First-principles data

Task: estimate the Boltzmann equation in r²SCAN+rVV10 result for Ag7Cd3Ga9Te20 (R3, no. 146) (temperature: 300).
Answer: mode-averaged phonon linewidth normalized by frequency at 300 K in r2SCAN with van der Waals corrections 9.6 %

Task: estimate the Boltzmann equation in r²SCAN+rVV10 result for CsHgInSe3 (C2/c) (temperature: 300).
Answer: mode-averaged phonon linewidth normalized by frequency at 300 K in r2SCAN with van der Waals corrections 9.7 %

Q: What does Boltzmann equation in r²SCAN+rVV10 give for Cs2CdGeTe4 (Pca21, no. 29) (temperature: 300)?
A: The mode-averaged phonon linewidth normalized by frequency at 300 K in r2SCAN with van der Waals corrections is 6.5 % and the wave-like tunneling fraction of the lattice thermal conductivity at 300 K from r2SCAN with van der Waals corrections is 68 %.

Task: estimate the Boltzmann equation in r²SCAN+rVV10 result for WSi4As2P4 (P-6m2, no. 187) (temperature: 300).
Answer: mode-averaged phonon linewidth normalized by frequency at 300 K in r2SCAN with van der Waals corrections 0.3 % and proportion of κL due to wave-like phonon tunnelling at 300 K (Boltzmann equation, r2SCAN) 0.04 %

Q: What does Boltzmann equation in r²SCAN+rVV10 give for Rb2BeSnTe4 (C2/c) (temperature: 300)?
A: The mode-averaged phonon linewidth normalized by frequency at 300 K in r2SCAN with van der Waals corrections is 9.7 %.

Task: estimate the Boltzmann equation in r²SCAN+rVV10 result for Na4AgAlTe4 (Pbca) (temperature: 300).
Answer: mode-averaged phonon linewidth normalized by frequency at 300 K in r2SCAN with van der Waals corrections 7.7 % and wave-like tunneling fraction of the lattice thermal conductivity at 300 K from r2SCAN with van der Waals corrections 56 %

Q: What does Boltzmann equation in r²SCAN+rVV10 give for AgGeSbO5 (Pna21, no. 33) (temperature: 300)?
A: The mode-averaged phonon linewidth normalized by frequency at 300 K in r2SCAN with van der Waals corrections is 4.2 % and the wave-like tunneling fraction of the lattice thermal conductivity at 300 K from r2SCAN with van der Waals corrections is 63 %.

Q: What does Boltzmann equation in r²SCAN+rVV10 give for Cd2ZnAs2 (I41/acd) (temperature: 300)?
A: The mode-averaged phonon linewidth normalized by frequency at 300 K in r2SCAN with van der Waals corrections is 8.0 %.

Q: What does Boltzmann equation in r²SCAN+rVV10 give for K3AgAl4O8 (P212121, no. 19) (temperature: 300)?
A: The mode-averaged phonon linewidth normalized by frequency at 300 K in r2SCAN with van der Waals corrections is 4.3 % and the wave-like tunneling fraction of the lattice thermal conductivity at 300 K from r2SCAN with van der Waals corrections is 65 %.

Task: estimate the Boltzmann equation in r²SCAN+rVV10 result for Hg4Sn23 (I-43m, no. 217) (temperature: 300).
Answer: mode-averaged phonon linewidth normalized by frequency at 300 K in r2SCAN with van der Waals corrections 8.2 %

Task: estimate the Boltzmann equation in r²SCAN+rVV10 result for Sr4Ga8Ge15 (R3, no. 146).
Answer: mode-averaged phonon linewidth normalized by frequency at 300 K in r2SCAN with van der Waals corrections 11.3 %

Task: estimate the Boltzmann equation in r²SCAN+rVV10 result for orthorhombic KAlO2 (temperature: 300).
Answer: mode-averaged phonon linewidth normalized by frequency at 300 K in r2SCAN with van der Waals corrections 5.5 % and wave-like tunneling fraction of the lattice thermal conductivity at 300 K from r2SCAN with van der Waals corrections 53 %